First-principles data

ScLu2AlO6 (C2/m, #12)
functional: r2SCAN meta-GGA
electron band mass: 0.62 m_0